DFT results

4H-SiC (P63mc), interstitial Fe, 4H polytype, charge +2, no free-carrier scattering, 1e20 defects/cm³; r²SCAN + T-matrix and Boltzmann transport (remark: this method missed its lab check on dopants that give free carriers; the defect's scattering is probably a little low); average defect scattering rate of 2 THz phonons from the force-constant difference alone: 0.033 ns⁻¹; average defect scattering rate of 3 THz phonons from the force-constant difference alone: 0.17 ns⁻¹; average defect scattering rate of 4 THz phonons from the force-constant difference alone: 0.53 ns⁻¹; average defect scattering rate of 6 THz phonons from the force-constant difference alone: 3.4 ns⁻¹; average defect scattering rate of 8 THz phonons from the force-constant difference alone: 46 ns⁻¹; average defect scattering rate of 12 THz phonons from the force-constant difference alone: 99 ns⁻¹